Simulation summary

r2SCAN meta-GGA predicts that Sr4HfZrO8 (Cmmm) has a density of 5.78 g/cm³, an energy above competing phases of 29 meV/atom and a cohesive energy of 6.41 eV/atom. r²SCAN+rVV10 predicts that SbBSeS3 (Pbca) has a net moment of 0.0 μB per atom. G0W0 with the Bethe-Salpeter equation (from r²SCAN) gives SrHgSb2O7 (Imma) an energy of the lowest direct exciton by G0W0 and the Bethe-Salpeter equation of 3.23 eV and a computed binding energy of the exciton that the optical gap counts of 0.22 eV. r2SCAN meta-GGA gives EuYBiAuO6 (P-1) (remark: the magnetic order is undecided) a net moment of 0.6 μB per atom. r²SCAN+U predicts that Mg2CrWO6 (P1) has a bulk modulus of 196 GPa. r2SCAN meta-GGA gives Ba3Pb4Ge2 (P-3m1) a volume of 35 Å³ per atom. r2SCAN meta-GGA gives Zn2ZrO4 (Pmn21) a net moment of 0.0 μB per atom. r2SCAN meta-GGA predicts that Ce3EuErN5 (P-1) has an energy of formation of -1.7 eV per atom.